[r²SCAN+rVV10 with HSE06 band edges] orthorhombic antimony trisulfide (100) with a tetragonal Hf₅Te₄(110) overlayer (remark: this method failed a lab check: a barrier's change between two metals on one substrate): φ_Bn = 0.60 eV, φ_Bp = 1.18 eV
[r²SCAN+rVV10 with HSE06 band edges] tetragonal Ba₂ZrS₄(001) with a cubic bismuth iridate (100) overlayer (remark: this method failed a lab check: a barrier's change between two metals on one substrate): φ_Bn = -0.08 eV, φ_Bp = 1.44 eV
[r²SCAN with HSE06 band edges] YGa₂/β-Ga₂O₃(010) interface (remark: this method failed its lab check): φ_Bn = 0.04 eV, φ_Bp = 4.15 eV
[r²SCAN+rVV10 with HSE06 band edges] monolayer WSi₂N₄ on a zirconium carbide (100) electrode (remark: this method failed a lab check: a barrier's change between two contacts, against spectra): φ_Bn = 0.733 eV, φ_Bp = 1.961 eV
[r²SCAN+rVV10 with HSE06 band edges] P42/mnm MoO2(101) on Pmc21 InGaN2(010) [wurtzite (10-10)] (remark: this method failed a lab check: a barrier's change between two metals on one substrate): φ_Bn = -0.12 eV, φ_Bp = 1.71 eV
[r2SCAN] Sb in place of Ge or Si at the interface of NiSi0.5Ge0.5(10-1) on Si0.5Ge0.5(111), 1.88×10¹⁴ per cm² (remark: a nearly equal site gives another shift; an idealized interface; this method failed its lab check): electron Schottky barrier height = 0.30 eV, barrier height for hole injection from the contact = 0.30 eV
[r²SCAN+rVV10 with HSE06 band edges] tin(100)/strontium oxide (110): φ_Bn = 1.14 eV
[r²SCAN+rVV10 with HSE06 band edges] cubic TiPtGe(110) with a cubic Mo₃Ge(110) overlayer (remark: this method failed a lab check: a barrier's change between two metals on one substrate): φ_Bn = 1.04 eV, φ_Bp = 0.46 eV
[r²SCAN with HSE06 band edges] Ti3Pt5 on Ge(111) (remark: this method failed its lab check): φ_Bn = 0.66 eV, φ_Bp = -0.01 eV
[r²SCAN+rVV10 with HSE06 band edges] Pb(001) on BaF2(111) (fluorite structure): φ_Bn = 3.53 eV
[r²SCAN+rVV10 with HSE06 band edges] rhombohedral zinc silicate (112̄0) with a tetragonal V₈N(100) overlayer (remark: this method failed a lab check: a barrier's change between two metals on one substrate): φ_Bn = 1.42 eV, φ_Bp = 3.44 eV
[r²SCAN with HSE06 band edges] lanthanum/aluminum phosphide (001) interface (remark: this method failed a lab check: a barrier's change between two contacts on one III–V crystal; this method failed a lab check: a barrier's change between two nitrides or other such compounds on Si or Ge): φ_Bn = 0.01 eV, φ_Bp = 2.25 eV
[r²SCAN+rVV10 with HSE06 band edges] monolayer hafnium diselenide on a Td-MoTe₂ electrode (remark: this method failed a lab check: a barrier's change between two contacts, against spectra): φ_Bn = 0.234 eV, φ_Bp = 0.903 eV
[r²SCAN with HSE06 band edges] ScIn₃/silicon(111) interface (remark: this method failed its lab check): φ_Bn = 0.31 eV, φ_Bp = 0.80 eV
[r²SCAN with HSE06 band edges] PdCoO₂/Cd₂SeTe(001) interface (remark: this method failed a lab check: a barrier's change between two contacts on one III–V crystal; this method failed a lab check: a barrier's change between two nitrides or other such compounds on Si or Ge): φ_Bn = 0.31 eV, φ_Bp = 0.79 eV
[r²SCAN with HSE06 band edges] C₄₉-TiSi₂/cadmium selenide (0001) interface (remark: this method failed a lab check: a barrier's change between two contacts on one III–V crystal; this method failed a lab check: a barrier's change between two nitrides or other such compounds on Si or Ge): φ_Bn = -0.09 eV, φ_Bp = 1.51 eV
[r²SCAN+rVV10 with HSE06 band edges] C2/c Pd5B2(201) on I-42m Zr3GeO8(103) (remark: this method failed a lab check: a barrier's change between two metals on one substrate): φ_Bn = 1.75 eV, φ_Bp = 3.97 eV
[r²SCAN+rVV10 with HSE06 band edges] monolayer antimonene on a palladium ditelluride electrode (remark: this method failed a lab check: a barrier's change between two contacts, against spectra): φ_Bn = 0.906 eV, φ_Bp = 0.564 eV
[r²SCAN with HSE06 band edges] Hf₃Ge₂/InAlAs₂(110) interface (remark: this method failed its lab check): φ_Bn = 0.62 eV, φ_Bp = 0.74 eV
[HSE06] F as an interstitial at the interface of Sc3Si5(11-20) on Si(001), 1.12×10¹⁴ per cm² (remark: another sort of site lies lower; an idealized interface; the same calculation in r2SCAN failed its lab check): electron Schottky barrier height = 0.30 eV, barrier height for hole injection from the contact = 0.85 eV
[r²SCAN+rVV10 with HSE06 band edges] rhombohedral indium monoselenide (0001) with a cubic NdMg₂(111) overlayer (remark: this method failed a lab check: a barrier's change between two metals on one substrate; 4f levels left out): φ_Bn = 0.46 eV, φ_Bp = 0.67 eV
[r²SCAN with HSE06 band edges] Y₃Si₅/c-BN(110) interface (remark: this method failed its lab check): φ_Bn = 2.66 eV, φ_Bp = 3.13 eV
[r²SCAN with HSE06 band edges] Tm on AlAs(001) (remark: this method failed a lab check: a barrier's change between two contacts on one III–V crystal; this method failed a lab check: a barrier's change between two nitrides or other such compounds on Si or Ge; 4f levels left out): φ_Bn = 0.43 eV, φ_Bp = 1.57 eV
[r²SCAN with HSE06 band edges] TaCr₂/aluminum nitride (0001̄) interface (remark: this method failed its lab check): φ_Bn = 1.94 eV, φ_Bp = 3.67 eV
[r²SCAN+rVV10 with HSE06 band edges] Pd(001) on BaF2(111) (fluorite structure): φ_Bn = 4.07 eV
[r²SCAN with HSE06 band edges] TiOs/3C-SiC(001) interface (remark: this method failed its lab check): φ_Bn = 0.75 eV, φ_Bp = 1.47 eV
[r²SCAN+rVV10 with HSE06 band edges] tetragonal potassium tetrachloropalladate(II) (001) with a tetragonal Ti₅Si₄(001) overlayer (remark: this method failed a lab check: a barrier's change between two metals on one substrate): φ_Bn = 0.33 eV, φ_Bp = 2.72 eV
[r²SCAN with HSE06 band edges] Zr3Si2 on Si(111) (remark: this method failed its lab check): φ_Bn = 0.45 eV, φ_Bp = 0.67 eV
[r²SCAN+rVV10 with HSE06 band edges] trigonal SrMg₂N₂(0001) with a cubic YRh₂(111) overlayer (remark: this method failed a lab check: a barrier's change between two metals on one substrate): φ_Bn = 1.40 eV, φ_Bp = 1.55 eV
[r²SCAN with HSE06 band edges] ScGa₃/germanium(111) interface (remark: this method failed its lab check): φ_Bn = 0.48 eV, φ_Bp = 0.17 eV
[r²SCAN with HSE06 band edges] VNi₃/zinc oxide (0001̄) interface (remark: this method failed its lab check): φ_Bn = 0.42 eV, φ_Bp = 2.08 eV
[r²SCAN+rVV10 with HSE06 band edges] hexagonal aluminum nitride (101̄0) with a cubic vanadium(100) overlayer (remark: this method failed a lab check: a barrier's change between two metals on one substrate): φ_Bn = 1.73 eV, φ_Bp = 3.91 eV